## ZrPd (Cmcm)
SOGGA results
electronic density of states near the Fermi level (within about 0.2 eV): 0.771 states/eV per atom
avg. Fermi velocity v_F: 2.519 10⁵ m/s

## Ti2CuAl5 (P4/mmm)
PBEsol+SOC results
electronic density of states near the Fermi level (within about 0.2 eV): 0.952 states/eV per atom